{"compound": "Cs3Ac3USe8", "space_group": "R-3m", "method": "r2SCAN+rVV10", "cesium 5p occupation number per atom": 6.0, "occupied Cs 5p band centre relative to the VBM [eV]": -8.60, "actinium 6d occupation number per atom": 1.7, "actinium 5f occupation number per atom": 0.4, "occupied Ac 5f band centre relative to the VBM [eV]": -2.58, "uranium 6d occupation number per atom": 2.3}
{"compound": "Sc4FeIn3", "space_group": "P4/mmm", "method": "r²SCAN", "scandium 3d occupation number per atom": 1.9, "Sc 3d-band center vs. E_F (occupied states) [eV]": -1.52, "iron 3d occupation number per atom": 6.8, "Fe 3d-band center vs. E_F (occupied states) [eV]": -1.85, "indium 5s occupation number per atom": 1.2, "In 5s-band center vs. E_F (occupied states) [eV]": -5.95}
{"compound": "Sr2ZnIn", "space_group": "P4/mmm", "method": "r²SCAN", "zinc 3d occupation number per atom": 10, "Zn 3d-band center vs. E_F (occupied states) [eV]": -7.11, "indium 5s occupation number per atom": 1.7, "In 5s-band center vs. E_F (occupied states) [eV]": -5.07, "indium 5p occupation number per atom": 2.9, "In 5p-band center vs. E_F (occupied states) [eV]": -1.08}
{"compound": "Pt5InAs", "space_group": "P4/mmm", "method": "r²SCAN", "platinum 5d occupation number per atom": 9.0, "Pt 5d-band center vs. E_F (occupied states) [eV]": -3.51, "indium 5s occupation number per atom": 1.1, "In 5s-band center vs. E_F (occupied states) [eV]": -7.06, "indium 5p occupation number per atom": 2.1, "In 5p-band center vs. E_F (occupied states) [eV]": -4.95}
{"compound": "ScMgAuSn", "space_group": "Pmmm", "method": "r²SCAN", "scandium 3d occupation number per atom": 2.1, "Sc 3d-band center vs. E_F (occupied states) [eV]": -1.95, "gold 5d occupation number per atom": 9.7, "Au 5d-band center vs. E_F (occupied states) [eV]": -4.93, "tin 5s occupation number per atom": 1.6, "Sn 5s-band center vs. E_F (occupied states) [eV]": -7.71}
{"compound": "KTl2VCl6", "space_group": "R-3", "method": "r2SCAN+U+rVV10", "potassium 3p occupation number per atom": 6.0, "occupied K 3p band centre relative to the VBM [eV]": -12.22, "thallium 6s occupation number per atom": 1.9, "occupied Tl 6s band centre relative to the VBM [eV]": -3.42, "thallium 6p occupation number per atom": 0.7, "vanadium 3d occupation number per atom": 3.4}
{"compound": "La2MnIr4P3", "space_group": "P-4m2", "method": "r²SCAN", "iridium 5d occupation number per atom": 7.9, "Ir 5d-band center vs. E_F (occupied states) [eV]": -3.62, "phosphorus 3p occupation number per atom": 3.5, "P 3p-band center vs. E_F (occupied states) [eV]": -5.27}
{"compound": "Ba3Sr3Sb2N2", "space_group": "P63/mmc", "method": "r2SCAN+rVV10", "barium 5p occupation number per atom": 5.9, "occupied Ba 5p band centre relative to the VBM [eV]": -13.19, "antimony 5s occupation number per atom": 1.8, "occupied Sb 5s band centre relative to the VBM [eV]": -8.21, "antimony 5p occupation number per atom": 4.9, "occupied Sb 5p band centre relative to the VBM [eV]": -1.44}
{"compound": "Ti4Ru3Pt", "space_group": "Pmmm", "method": "r²SCAN", "titanium 3d occupation number per atom": 2.8, "Ti 3d-band center vs. E_F (occupied states) [eV]": -3.01, "ruthenium 4d occupation number per atom": 7.4, "Ru 4d-band center vs. E_F (occupied states) [eV]": -3.34, "platinum 5d occupation number per atom": 8.9, "Pt 5d-band center vs. E_F (occupied states) [eV]": -4.84}
{"compound": "CuScSnSe3", "space_group": "Cmcm", "method": "r²SCAN", "selenium 4p occupation number per atom": 4.7, "occupied Se 4p band centre relative to the VBM [eV]": -3.10}
{"compound": "Ca2Y3Pt4", "space_group": "P21/c", "method": "r²SCAN", "yttrium 4d occupation number per atom": 2.1, "Y 4d-band center vs. E_F (occupied states) [eV]": -2.76, "platinum 5d occupation number per atom": 9.2, "Pt 5d-band center vs. E_F (occupied states) [eV]": -3.37}
{"compound": "Ba4CoTa10O30", "space_group": "Imm2", "method": "r2SCAN+U", "oxygen 2p occupation number per atom": 5.0, "occupied O 2p band centre relative to the VBM [eV]": -2.54}
{"compound": "LaPd4ZnAl2", "space_group": "R-3m", "method": "r²SCAN", "zinc 3d occupation number per atom": 10, "Zn 3d-band center vs. E_F (occupied states) [eV]": -7.71, "aluminum 3p occupation number per atom": 2.3, "Al 3p-band center vs. E_F (occupied states) [eV]": -3.28}
{"compound": "Ba8AgSn2", "space_group": "C2/m", "method": "r²SCAN", "barium 5p occupation number per atom": 6.0, "Ba 5p-band center vs. E_F (occupied states) [eV]": -14.61, "silver 4d occupation number per atom": 9.9, "Ag 4d-band center vs. E_F (occupied states) [eV]": -4.65, "tin 5s occupation number per atom": 1.8, "Sn 5s-band center vs. E_F (occupied states) [eV]": -6.72}
{"compound": "HfZr2Fe2Pd2As4", "space_group": "Pm", "method": "r²SCAN", "palladium 4d occupation number per atom": 9.2, "Pd 4d-band center vs. E_F (occupied states) [eV]": -3.66, "arsenic 4s occupation number per atom": 1.6, "As 4s-band center vs. E_F (occupied states) [eV]": -12.08, "arsenic 4p occupation number per atom": 3.8, "As 4p-band center vs. E_F (occupied states) [eV]": -4.14}
{"compound": "CsNpSnSe3", "space_group": "P21/m", "method": "r2SCAN+rVV10", "cesium 5p occupation number per atom": 6.0, "occupied Cs 5p band centre relative to the VBM [eV]": -9.59, "neptunium 6d occupation number per atom": 1.9, "neptunium 5f occupation number per atom": 4.2, "occupied Np 5f band centre relative to the VBM [eV]": -0.70, "tin 5s occupation number per atom": 1.6}
{"compound": "Sc4AuAsSe2", "space_group": "P2/m", "method": "r²SCAN", "scandium 3d occupation number per atom": 1.9, "Sc 3d-band center vs. E_F (occupied states) [eV]": -2.70, "gold 5d occupation number per atom": 9.6, "Au 5d-band center vs. E_F (occupied states) [eV]": -5.38, "arsenic 4s occupation number per atom": 1.6, "As 4s-band center vs. E_F (occupied states) [eV]": -11.39}
{"compound": "SrIn2F8", "space_group": "C2/m", "method": "r²SCAN", "indium 5s occupation number per atom": 0.4, "occupied In 5s band centre relative to the VBM [eV]": -4.42, "indium 5p occupation number per atom": 0.5, "occupied In 5p band centre relative to the VBM [eV]": -2.85, "fluorine 2p occupation number per atom": 5.7, "occupied F 2p band centre relative to the VBM [eV]": -1.62}
{"compound": "RuPtCuSi", "space_group": "F-43m", "method": "r²SCAN", "ruthenium 4d occupation number per atom": 7.6, "Ru 4d-band center vs. E_F (occupied states) [eV]": -2.60, "platinum 5d occupation number per atom": 9.0, "Pt 5d-band center vs. E_F (occupied states) [eV]": -4.45, "copper 3d occupation number per atom": 9.7, "Cu 3d-band center vs. E_F (occupied states) [eV]": -2.80}
{"compound": "Y2Pd2In", "space_group": "C2/c", "method": "r²SCAN", "yttrium 4d occupation number per atom": 1.9, "Y 4d-band center vs. E_F (occupied states) [eV]": -2.26, "palladium 4d occupation number per atom": 9.3, "Pd 4d-band center vs. E_F (occupied states) [eV]": -3.42, "indium 5s occupation number per atom": 1.2, "In 5s-band center vs. E_F (occupied states) [eV]": -6.08}
{"compound": "Pb4FeSb3O13", "space_group": "R3m", "method": "r2SCAN+U", "antimony 5s occupation number per atom": 0.7, "occupied Sb 5s band centre relative to the VBM [eV]": -8.46, "antimony 5p occupation number per atom": 1.1, "occupied Sb 5p band centre relative to the VBM [eV]": -5.08, "oxygen 2p occupation number per atom": 5.0, "occupied O 2p band centre relative to the VBM [eV]": -2.70}
{"compound": "BaCaRu2Si2", "space_group": "P4mm", "method": "r²SCAN", "barium 5p occupation number per atom": 6.0, "Ba 5p-band center vs. E_F (occupied states) [eV]": -13.73, "ruthenium 4d occupation number per atom": 7.7, "Ru 4d-band center vs. E_F (occupied states) [eV]": -2.35, "silicon 3p occupation number per atom": 3.1, "Si 3p-band center vs. E_F (occupied states) [eV]": -2.98}
{"compound": "ZnSc4Se2S", "space_group": "P2/m", "method": "r²SCAN", "zinc 3d occupation number per atom": 9.9, "Zn 3d-band center vs. E_F (occupied states) [eV]": -7.32, "scandium 3d occupation number per atom": 2.0, "Sc 3d-band center vs. E_F (occupied states) [eV]": -2.48, "selenium 4p occupation number per atom": 4.8, "Se 4p-band center vs. E_F (occupied states) [eV]": -4.72}
{"compound": "La2PdPt2", "space_group": "Immm", "method": "r²SCAN", "platinum 5d occupation number per atom": 9.0, "Pt 5d-band center vs. E_F (occupied states) [eV]": -3.24}
{"compound": "Rb5O2Br", "space_group": "Cmcm", "method": "r2SCAN+rVV10", "rubidium 4p occupation number per atom": 6.0, "occupied Rb 4p band centre relative to the VBM [eV]": -11.31, "oxygen 2p occupation number per atom": 5.4, "occupied O 2p band centre relative to the VBM [eV]": -0.34, "bromine 4p occupation number per atom": 5.7, "occupied Br 4p band centre relative to the VBM [eV]": -3.99}
{"compound": "Sr3Ga4Sn2", "space_group": "C2/m", "method": "r²SCAN", "tin 5p occupation number per atom": 3.3, "Sn 5p-band center vs. E_F (occupied states) [eV]": -2.51}
{"compound": "AgCuF4", "space_group": "C2/c", "method": "r2SCAN+U", "silver 4d occupation number per atom": 9.3, "occupied Ag 4d band centre relative to the VBM [eV]": -1.99, "copper 3d occupation number per atom": 9.1, "occupied Cu 3d band centre relative to the VBM [eV]": -2.97, "fluorine 2p occupation number per atom": 5.7, "occupied F 2p band centre relative to the VBM [eV]": -3.10}
{"compound": "LaPd8Cu4", "space_group": "I4/mmm", "method": "r²SCAN", "copper 3d occupation number per atom": 9.8, "Cu 3d-band center vs. E_F (occupied states) [eV]": -2.35}
{"compound": "Hf2TiBi2", "space_group": "Cmc21", "method": "r²SCAN", "hafnium 5d occupation number per atom": 3.2, "Hf 5d-band center vs. E_F (occupied states) [eV]": -2.03, "titanium 3d occupation number per atom": 3.0, "Ti 3d-band center vs. E_F (occupied states) [eV]": -1.11, "bismuth 6s occupation number per atom": 1.6, "Bi 6s-band center vs. E_F (occupied states) [eV]": -11.67}
{"compound": "SrHAsO4", "space_group": "P2/c", "method": "r²SCAN", "hydrogen 1s occupation number per atom": 0.4, "occupied H 1s band centre relative to the VBM [eV]": -6.55, "arsenic 4s occupation number per atom": 0.5, "occupied As 4s band centre relative to the VBM [eV]": -8.28, "arsenic 4p occupation number per atom": 1.2, "occupied As 4p band centre relative to the VBM [eV]": -4.45}
{"compound": "KCdSb", "space_group": "Pnma", "method": "r2SCAN+rVV10", "antimony 5p occupation number per atom": 4.6, "occupied Sb 5p band centre relative to the VBM [eV]": -1.91}
{"compound": "Cs3AsO3S", "space_group": "P21/m", "method": "r2SCAN+rVV10", "cesium 5p occupation number per atom": 5.9, "occupied Cs 5p band centre relative to the VBM [eV]": -7.04, "arsenic 4s occupation number per atom": 0.6, "occupied As 4s band centre relative to the VBM [eV]": -8.19, "arsenic 4p occupation number per atom": 1.6, "occupied As 4p band centre relative to the VBM [eV]": -4.69}